LDA on r²SCAN+rVV10 geometries gives Al dopant on the Hf site at the 180° (010) domain wall in orthorhombic Pca2_1 HfO2 (with the tetragonal pattern reversed and the polar layers in register, which is locally Pbca, at +1% biaxial strain across the polar axis, charge -1, defect at (0, 0, 0) of the non-polar parent's cell, one defect per 53 Å² of wall) (remark: not checked against measurements; uncorrected for its images' field, which can attract the wall) a defect–wall interaction energy, with attraction counted as positive of 0.001 eV and a defect energy offset between the two domains, magnitude of 0.000 eV.